First-principles data

According to rev-vdW-DF2//r²SCAN+rVV10, the reaction [C2H3O2]* + MoCl5 → Cl* + [C2H3O2]MoCl4* at a full inhibitor layer of acetic acid (bound by AcOH + OH* → C2H3O2* + H2O; 5.7 per nm²) on wurtzite CoO(0001) with 5.7 bridging OH per nm² (a model of cobalt's native oxide) (1.40 nm² cell) (remark: not checked against measurements; from a constrained structure, not a true saddle; its electronic state is in doubt; the adsorbed precursor is ionized, so this holds only at about one per cell; this method nearly closes the oxide's gap) has a reaction barrier from the adsorbed state of 1.09 eV.
According to harmonic transition-state theory on rev-vdW-DF2, the reaction Ti(C2H5)Cl3* → Ti(C2H4)Cl3* + H* on Al-terminated Al3Ti(110) (remark: this method missed its lab check on barriers; the program warned about an electronic state; further bonds break past the saddle) has a log10 k_fwd (s⁻¹) at 200 °C of 4.5, a log10 k_fwd (s⁻¹) at 300 °C of 6.0, a log10 k_fwd (s⁻¹) at 400 °C of 7.1 and a log10 of the backward rate constant in site⁻¹ s⁻¹ at 300 °C and unit coverages of 8.6.